First-principles data

With DD-PBE0, we obtain for interstitial hydrogen in amorphous aluminum tin zinc oxide (Al:Sn:Zn = 1:2:4) (E<sub>F</sub> − E<sub>CBM</sub> = 0, Δμ = 0 with respect to ½H<sub>2</sub>) (remark: a learned potential made the glass; not checked against measurements) a standard deviation over sites of the formation energy (charge +1) of 0.32 eV and a standard deviation over sites of the formation energy (charge -1, counting only the hydride at -1) of 0.40 eV.
With DFT-HSE06, we obtain for one N atom replacing one O atom in amorphous Ga-Zn oxide (Ga:Zn atomic ratio 5:1) (E<sub>F</sub> at the CBM, chemical potentials referenced to ½N<sub>2</sub> and ½O<sub>2</sub>) (remark: a learned potential made the glass; not checked against measurements, and a related check on crystals missed) a standard deviation over sites of the formation energy (charge +1) of 0.47 eV and a standard deviation over sites of the formation energy (charge -1) of 0.22 eV.